With DFT-HSE06, we obtain for a neutral Te vacancy in Pb2CdSe2Te (Immm, No. 71) (supercell size: 30 atoms) a calculated electronic gap between occupied and empty levels of 0.000 eV.